compound & space group & system & method & remark & result \\
\hline
Al$_{2}$SiO$_{5}$ with an amorphous structure & - & one triplet O2 molecule & r2SCAN on r2SCAN+rVV10 geometries & not checked against measurements; a learned potential made the glass; the search can miss sites where the gas takes an electron or reacts; in some cells counted from a lower form of the glass & E(host + gas) − E(host) − E(free gas) at the most stable site (median of 5 cells) 0.28 eV \\
S substituting for Sc at the coincidence interface of Al3Sc(111) with Ta-terminated WC-type TaN(0001) & - & one solute atom per 0.87 nm², matched at 1:4 surface cells, rotated by 0°, TaN strained by -1.6% and -1.6% & GGA-PBEsol & the same calculation in r2SCAN missed its lab check; an idealized interface, with no sites tried inside the TaN; the conductor would break within itself first & Rice-Wang embrittlement energy per solute atom, signed negative for embrittlers and positive for cohesion enhancers, solute ending up on the Al$_{3}$Sc fracture surface -0.20 eV \\
aqueous conversion of [In(C2H7O7P2)(H2O)4]²⁺ (octahedral, singlet, ligand bound by 2 phosphoryl O, protonated at alcohol O and phosphoryl O ×3) to [In(C2H7O7P2)(H2O)6]²⁺ (pentagonal bipyramidal, singlet, ligand bound by 1 phosphoryl O, protonated at alcohol O and phosphoryl O ×3) & - & balanced by liquid water; ligand, in any protonation state: 1-hydroxyethane-1,1-diphosphonate & ωB97M-V/SMD//B3LYP-D4 with no outer waters & not checked against measurements & standard Gibbs free energy change at 25 °C 32.2 kJ mol⁻¹ \\
amorphous InGaZnO4 of low density (5.53 g/cm³) & - & Ga atom (bonded to 4 O; 3.50 Å from the defect) at interstitial H (charge -1; as a hydroxyl; nearest metals Zn at 2.3 Å, In at 2.5 Å, In at 2.6 Å, In at 3.0 Å and Ga at 3.5 Å) & HSE06 on r2SCAN geometries & such values missed their lab check; a learned potential made the glass; metals trap two of the electrons, and in HSE06 such forms are almost never as stable as charge +1; includes a lasting rearrangement of the glass & ⁷¹Ga quadrupolar coupling constant C_Q -10.0 MHz \\
gaseous IrHCl2⁺ & - & cation of: dichlorohydridoiridium & ωB97M-V//ωB97X-D3(BJ) & - & ground-state multiplicity 4 \\
A15 Nb3Si & Pm-3n & r2SCAN structure & HSE & the lattice has imaginary phonons at 295 K in one or more functionals & ρ₀ × λ, isotropic constant electron mean free path 9.70 ×10⁻¹⁶ Ω m² \\
polar orthorhombic HfO$_{2}$ (space group 29) with cation-site Sr at 3.12% and compensating O vacancies on 1.56% of the O sublattice & - & (111) film, equibiaxial strain +3%, one SQS realization, cell contents Hf$_{31}$SrO$_{63}$ & r2SCAN+rVV10 & - & crystallographic density 9.972 g/cm^3; effective polar optical phonon frequency 265 1/cm \\
gas-phase ligand exchange Ni(CH2CHCH2)Cp + AlI3 → NiCpI + Al(CH2CHCH2)I2 & - & - & collision-limit rate theory on PBE0-D3(BJ)//ωB97X-D3(BJ) & not checked against measurements; no saddle was found, and the real rate may be far lower; needs a change of spin, so may be far slower & base-10 logarithm of an upper bound to the triplet-path bimolecular rate constant in cm³ molecule⁻¹ s⁻¹ at 100 °C in the high-pressure limit -11.6; base-10 logarithm of an upper bound to the triplet-path bimolecular rate constant in cm³ molecule⁻¹ s⁻¹ at 200 °C in the high-pressure limit -10.9; base-10 logarithm of an upper bound to the triplet-path bimolecular rate constant in cm³ molecule⁻¹ s⁻¹ at 300 °C in the high-pressure limit -10.4; base-10 logarithm of an upper bound to the triplet-path bimolecular rate constant in cm³ molecule⁻¹ s⁻¹ at 400 °C in the high-pressure limit -10.1 \\
Cr(CO)$_{4}$⁺ + CO + 2e⁻ channel in electron ionization of gas-phase Cr(CO)$_{5}$ & - & - & r2SCAN-D4//ωB97X-D3(BJ) & a ground state's spin is unsure & thermochemical threshold at 0 K 9.55 eV \\
CH$_{2}$CCHCCH$_{2}$* → CH$_{2}$CCHCCH* + H* on the Al-terminated RuAl(100) surface & - & - & RPBE//rev-vdW-DF2 & - & E$_{TS}$ − E$_{IS}$, with the adsorbed reactant as initial state 1.40 eV \\
polar orthorhombic ZrO$_{2}$ (space group 29) with cation-site Sr at 3.12% and compensating O vacancies on 1.56% of the O sublattice & - & (111)-oriented film at -1% epitaxial strain, biaxial, one Zr$_{31}$SrO$_{63}$ special quasirandom structure, uniform switching in which polar layers become spacers and vice versa & DFT-LDA & not checked against measurements & barrier height for polarization switching 44.1 meV per formula unit; energy of the polarization-reversed state with respect to the starting state, for a fixed dopant arrangement 29.1 meV per formula unit; ferroelectric polarization P$_{s}$ along c, half of the total reversal 2P_s 53.1 μC/cm2 \\
Zr(OH)$_{4}$(H$_{2}$O)$_{2}$ + H$_{2}$O$_{2}$ = Zr(O$_{2}$)(OH)$_{2}$(H$_{2}$O)$_{2}$ + 2 H$_{2}$O (aqueous) & - & ligand, in any protonation state: peroxide & PBE0-D3(BJ)/SMD//B3LYP-D4 with no outer waters & not checked against measurements, and ωB97M-V/SMD's mean absolute error on binding constants is 8.1 log units & base-10 logarithm of the equilibrium constant at 25 °C 3.2 \\
reactant complex (RC) of the protolysis MoO$_{2}$Br$_{2}$(g) + CH$_{3}$OH(g) → MoO$_{2}$(CH$_{3}$O)Br(g) + HBr(g) & - & multiplicity = 1 & ωB97X-D3(BJ) & - & Mo–Br separation for the bond that undergoes scission in the reaction 2.45 Å; molybdenum-bromine bond order from Mayer analysis for the bond that the reaction breaks 0.93; H–O separation for the bond that undergoes scission in the reaction 0.97 Å; hydrogen-oxygen bond order from Mayer analysis for the bond that the reaction breaks 0.94; Mo–O distance (bond formed in the reaction) 2.40 Å; MBO(Mo–O) for the bond formed during the reaction 0.25 \\
O vacancy in the near-interface region of SiO$_{2}$ on polar-face GaN & - & a-SiO$_{2}$/GaN(000$\bar{1}$) N-face, interface 2, 1.4 Å into the a-SiO$_{2}$, site bonded to 2 Si & HISS & one site in one model; shallow levels aren't counted; includes a wider rearrangement of the stack & equilibrium trap charge state with the Fermi level at E$_{v}$ of GaN 2 e; equilibrium charge state with E$_{F}$ at the conduction band edge of GaN 0.00 e \\
gas-phase protolysis Si(CH3)3(N(CH3)2) + HI → SiI(CH3)2(N(CH3)2) + CH4 & - & - & transition-state theory with Eckart tunneling on PBE0-D3(BJ)//ωB97X-D3(BJ) & the same calculation in ωB97M-V missed its lab check on rates & log10 of the high-pressure-limit rate constant (cm³ molecule⁻¹ s⁻¹) at 100 °C -27.0; log10 of the high-pressure-limit rate constant (cm³ molecule⁻¹ s⁻¹) at 200 °C -24.3; log10 of the high-pressure-limit rate constant (cm³ molecule⁻¹ s⁻¹) at 300 °C -22.5; log10 of the high-pressure-limit rate constant (cm³ molecule⁻¹ s⁻¹) at 400 °C -21.2 \\
a-In-Ga-O (cation ratio In:Ga = 2:1) & - & In atom (bonded to 7 O at 2.11 to 2.64 Å), no defects, quench #2 & r²SCAN & such values missed their lab check, which had only other elements; a learned potential made the glass & ¹¹⁵In nuclear quadrupole coupling constant (C_Q) -176 MHz; asymmetry η$_{Q}$ of the quadrupole coupling tensor 0.14 \\